DFT results

r2SCAN gives an O atom (neighbours Ga at 1.87 Å (which has 4 O), Ga at 1.89 Å (4 O), Ga at 2.04 Å (5 O); 3.32 Å from the defect) at an O vacancy with one H 2.5 Å away (charge -1; as H on metal; the missing O was bonded to 2 Ga and 2 Zn; the metals nearest to the vacant site are Zn at 1.6 Å, Ga at 2.1 Å, Ga at 2.2 Å, Zn at 2.4 Å and Ga at 3.6 Å) in amorphous Ga-Zn oxide (Ga:Zn = 2:1) (remark: such values missed their lab check; a learned potential made the glass; metals trap two of the electrons) a ¹⁷O quadrupole coupling constant (C_Q) of 5.60 MHz and an asymmetry parameter of the nuclear quadrupole interaction of 0.13.